compound, system, functional, remark, E_C − E_F at the interface that the polarisation points away from [eV], Schottky barrier for electrons Φ_Bn (P toward the contact) [eV], hole barrier Φ_h at the interface with negative bound polarization charge [eV], hole barrier height for polarization directed toward the interface [eV]
short-circuited thin-film capacitor of (001)-oriented P4mm PbTiO3 contacted by the RuO2 planes of two SrRuO3(001) electrodes, "17 cation planes thick, ending in PbO, cubic perovskite SrRuO3 strained to fit the film, abrupt single-domain model, with Sr in place of all the outermost cations at its top interface, polarized toward the top interface", TASK on r2SCAN+rVV10 geometries, "the same calculation in HSE06 missed its lab check; carriers spilled into the film in r2SCAN+rVV10, so barriers and fields reflect a pinned band edge, not the interface", 1.42, -0.26, 1.03, 2.71
"shorted PbTiO3-based FeCAP (P4mm phase, (001) orientation) with Ir(001) electrodes", "17 cation planes thick, ending in PbO, fcc Ir strained to fit the film, abrupt single-domain model", PBEsol on r2SCAN+rVV10 geometries, the same calculation in HSE06 missed its lab check, 0.65, 0.82, 1.06, 0.89
zero-bias junction of FE ZrO2(001) (Pca2_1) with Ti-terminated TiN(111) on both sides, "film thickness 6 cation planes, misfit strain taken up by rock-salt TiN, sharp interfaces, no domain walls, P measured from cubic fluorite", PBEsol on r2SCAN+rVV10 geometries, the same calculation in HSE06 missed its lab check; the film is so thin that its interfaces distort its middle, 0.53, 0.30, 3.25, 3.48
short-circuited NiAl/KNbO3/NiAl (001) heterostructure with Ni-terminated NiAl and with KNbO3 in the tetragonal P4mm phase, "17 cation-containing layers, KO facing the electrodes, NiAl of CsCl type strained into registry with the film, atomically abrupt, monodomain", spin-polarized r2SCAN+rVV10 on geometries relaxed without spin, "the same calculation in HSE06 missed its lab check; a band edge is near the Fermi level in r2SCAN+rVV10, so carriers may spill into the film", 0.97, 0.11, 1.00, 1.87
zero-bias MIM junction of FE Hf0.5Zr0.5O2(001) (Pca2_1) with W(110) on both sides, "8 cation planes thick, ordered alloy, bcc W strained to fit the film, abrupt single-domain model, polarization counted from cubic fluorite, with Ti in place of all the outermost cations at its top interface, polarized away from the top interface", PBEsol on r2SCAN+rVV10 geometries, the same calculation in HSE06 missed its lab check, 1.55, 1.67, 2.53, 2.41
wurtzite Zn0.67Mg0.33O(0001) film sandwiched between N-terminated TaN(111) electrodes under short-circuit conditions, "8 cation layers, ordered alloy whose minority cations form zigzag chains, rocksalt TaN pseudomorphic to the film, single ferroelectric domain, abrupt junctions", LDA on r2SCAN+rVV10 geometries, "the same calculation in HSE06 missed its lab check; an electrode reconstructed; sensitive to the k-mesh; carriers spilled into the film in r2SCAN+rVV10, so barriers and fields reflect a pinned band edge, not the interface", -0.63, -0.17, 2.30, 1.83
short-circuited Pd(111)/wurtzite GaN(0001)/Pd(111) capacitor, "t_FE = 8 cation layers, Pd (FCC) strained to match the FE, single domain, abrupt metal/FE interfaces", PBEsol on r2SCAN+rVV10 geometries, "the same calculation in HSE06 missed its lab check; in GaN, electron barriers came out too high and hole barriers too low", 1.25, 1.03, 0.67, 0.89
zero-bias MIM junction of FE ZrO2(001) (Pca2_1) with Nb(110) on both sides, "film thickness 8 cation planes, BCC Nb electrodes strained to the film, sharp interfaces, single domain, cubic fluorite reference for P", HSE06 band edges on the r2SCAN+rVV10 line-up, this method missed its lab check, 1.39, 1.08, 4.18, 4.49
shorted MIM capacitor with a wurtzite AlN(0001) layer and SrRuO3(001) electrodes (SrO termination), "8 cation layers in the film, cubic perovskite-type SrRuO3 strained to the film's in-plane lattice, sharp-interface monodomain model", HSE06 band edges on the r2SCAN+rVV10 line-up, "this method missed its lab check; an electrode reconstructed; carriers spilled into the film in r2SCAN+rVV10, so barriers and fields reflect a pinned band edge, not the interface", 5.16, 0.19, 0.31, 5.28
zero-bias MIM junction of FE Hf0.5Zr0.5O2(001) (Pca2_1) with Rh(110) on both sides, "8 cation planes in the ordered alloy film, lattice mismatch taken up by straining the fcc rhodium, sharp-interface monodomain model, polarization relative to the cubic fluorite parent", PBEsol on r2SCAN+rVV10 geometries, the same calculation in HSE06 missed its lab check, 2.09, 2.19, 1.95, 1.85
a shorted capacitor of polar (Pca21) ZrO2 (001) between IrAl(110) electrodes, "8 cation planes thick, CsCl-type IrAl strained to fit the film, abrupt single-domain model, polarization counted from cubic fluorite", TASK on r2SCAN+rVV10 geometries, the same calculation in HSE06 missed its lab check; sensitive to the k-mesh, 2.31, 2.44, 2.82, 2.69
"MFM capacitor at 0 V (ferroelectric: Pca21 HfO2 (001), both electrodes: Si-terminated CoSi2 (001))", "thickness = 8 cation planes, misfit strain applied to the fluorite-type CoSi2 electrodes, abrupt interfaces and a single domain assumed, polarization w.r.t. nonpolar cubic fluorite", HSE06 band edges on the r2SCAN+rVV10 line-up, this method missed its lab check; the electrode is strained by up to 5.6%, 2.30, 2.20, 3.81, 3.91
zero-bias MIM junction of FE Hf0.5Zr0.5O2(001) (Pca2_1) with Mo(110) on both sides, "8-cation-layer ordered-alloy film, bcc-Mo electrodes strained to the film lattice, monodomain, sharp interfaces, P relative to cubic fluorite, topmost cation layer fully substituted with Al, 1/2 O vacancies at the top interface per cation in that layer, P pointing away from the top electrode", LDA on r2SCAN+rVV10 geometries, the same calculation in HSE06 missed its lab check, 2.33, 1.17, 1.66, 2.81
wurtzite GaN(0001) film sandwiched between Hf-terminated HfN(111) electrodes under short-circuit conditions, "single-domain film of 8 cation layers, rocksalt HfN strained to the film lattice", PBEsol with a finer k-mesh on r2SCAN+rVV10 geometries, "the same calculation in HSE06 missed its lab check; an interface reacted; a band edge is near the Fermi level in r2SCAN+rVV10, so carriers may spill into the film; in GaN, electron barriers came out too high and hole barriers too low", 1.03, -0.11, 0.91, 2.05
a shorted capacitor of tetragonal (P4mm) PbZr0.5Ti0.5O3 (001) between SrO-ended SrIrO3(001) electrodes, "17 cation planes thick, ending in (Zr,Ti)O2, ordered alloy, cubic perovskite SrIrO3 strained to fit the film, abrupt single-domain model", PBEsol with a finer k-mesh on r2SCAN+rVV10 geometries, "the same calculation in HSE06 missed its lab check; sensitive to spin; a band edge is near the Fermi level in r2SCAN+rVV10, so carriers may spill into the film", 1.89, -0.04, 0.54, 2.47
zero-bias junction of FE Hf0.5Zr0.5O2(001) (Pca2_1) with Ti-terminated TiN(111) on both sides, "8 cation planes thick, ordered alloy, rock-salt TiN strained to fit the film, abrupt single-domain model, polarization counted from cubic fluorite, with 1/2 O removed for each outermost cation at its top interface, polarized away from the top interface", LDA on r2SCAN+rVV10 geometries, the same calculation in HSE06 missed its lab check; the film became distorted at an interface, 0.83, 0.41, 3.13, 3.55
a shorted capacitor of wurtzite ZnO (0001) between Rh(111) electrodes, "8 cation planes thick, fcc Rh strained to fit the film, abrupt single-domain model", RPBE on r2SCAN+rVV10 geometries, "the same calculation in HSE06 missed its lab check; carriers spilled into the film in r2SCAN+rVV10, so barriers and fields reflect a pinned band edge, not the interface", -0.47, 0.19, 1.38, 0.72
a shorted capacitor of tetragonal (P4mm) BaTiO3 (001) between SrO-ended SrIrO3(001) electrodes, "17 cation planes thick, ending in TiO2, cubic perovskite SrIrO3 strained to fit the film, abrupt single-domain model", spin-polarized r2SCAN+rVV10 on geometries relaxed without spin, the same calculation in HSE06 missed its lab check, 1.02, 0.39, 1.19, 1.82
"shorted ZrO2 FeCAP (Pca21 phase, (001) orientation) with NiAl(110) on both sides", "single-domain film of 8 cation layers, sharp interfaces, NiAl (CsCl structure) strained to the film lattice, P relative to cubic fluorite", r2SCAN+rVV10, the same calculation in HSE06 missed its lab check; the electrode is strained by up to 7.8%; an electrode reconstructed, 1.47, 1.06, 2.96, 3.37
wurtzite AlN(0001) film sandwiched between Hf-terminated HfN(111) electrodes under short-circuit conditions, "single-domain film of 8 cation layers, sharp interfaces, rocksalt HfN electrodes strained to the film lattice", PBEsol with a finer k-mesh on r2SCAN+rVV10 geometries, the same calculation in HSE06 missed its lab check, 0.39, 1.88, 3.87, 2.38
"shorted PbTiO3-based FeCAP (P4mm phase, (001) orientation) with Cr(001) electrodes", "17 cation-containing layers, PbO facing the electrodes, body-centred cubic Cr strained into registry with the film, atomically abrupt, monodomain", RPBE on r2SCAN+rVV10 geometries, "the same calculation in HSE06 missed its lab check; carriers spilled into the film in r2SCAN+rVV10, so barriers and fields reflect a pinned band edge, not the interface", -0.13, 0.02, 1.92, 1.77
a shorted capacitor of wurtzite Al0.67Sc0.33N (0001) between B-ended TiB2(0001) electrodes, "8 cation planes thick, ordered alloy with zigzag chains of the rarer cation, AlB2-type TiB2 strained to fit the film, abrupt single-domain model", LDA on r2SCAN+rVV10 geometries, the same calculation in HSE06 missed its lab check; the electrode is strained by up to 6.8%; an electrode reconstructed, 1.02, 2.30, 1.95, 0.67
short-circuited Pd(111)/wurtzite AlN(0001)/Pd(111) capacitor, "t_FE = 8 cation layers, Pd (FCC) strained to match the FE, single domain, abrupt metal/FE interfaces", self-consistent HSE06 on r2SCAN+rVV10 geometries, the same calculation in HSE06 missed its lab check; a hybrid is unreliable in the metal, 3.94, 3.50, 1.72, 2.16
short-circuited Pt(111)/wurtzite AlN(0001)/Pt(111) capacitor, "t_FE = 8 cation layers, Pt (FCC) strained to match the FE, single domain, abrupt metal/FE interfaces", self-consistent HSE06 on r2SCAN+rVV10 geometries, the same calculation in HSE06 missed its lab check; an electrode reconstructed; a hybrid is unreliable in the metal, 3.88, 3.77, 1.79, 1.89